First-principles data

* Sr2MgB2O6 [C2/m], (100) surface, 4.0 Å film: PBE surface energy σ 0.94 J/m2
* RuIr(11-20) [P-6m2], 9.5 Å film: PBE (remark: doubtful: it includes the strain energy of another functional's geometry) surface energy σ 3.38 J/m2
* Si2CGe(11-20) [R3m], 8.4 Å film: revPBE (remark: doubtful: it includes the strain energy of another functional's geometry) surface energy σ 0.26 J/m2
* HfO2(100) [P42/nmc], 9.0 Å film: r²SCAN (remark: doubtful: it includes the strain energy of another functional's geometry) surface energy σ 1.77 J/m2